Simulation summary

| Crystal | Space group | System | Functional | Bond length C-Ti (at the defect) [Å] | Net spin moment [μB] |
|---|---|---|---|---|---|
| ordered Hf₀.₅Zr₀.₅O₂ | Pc, no. 7 | pair made of a Ti substitutional on Hf and a C substitutional on O (Ti_Hf–C_O), polar orthorhombic phase, alternating Hf and Zr (001) planes, -2 charge state, 4-fold coordinated O site, C1 symmetry | r²SCAN | 1.876 | 0 |